Computed values

Calculations on the complex formed by substitutional S on the O site and substitutional S on the O site in β-gallia (charge +1, spin 1/2, on the O site with 3 Ga at a mean 1.91 Å and the O site with 3 Ga at a mean 1.91 Å, about Ci symmetry, nucleus: S with 3 Ga at 2.22 to 2.36 Å and 1 S at 2.44 Å, part of the defect and with the most spin, mean of 2 alike) with DFT-HSE06 (remark: this charge is never the stable one; the isotropic part lacks core polarization) yield a smallest-magnitude principal component of A(³³S) of 77.3 MHz, an intermediate-magnitude principal value of the ³³S hyperfine tensor of 79.2 MHz and a ³³S principal hyperfine coupling constant of largest magnitude of 191 MHz.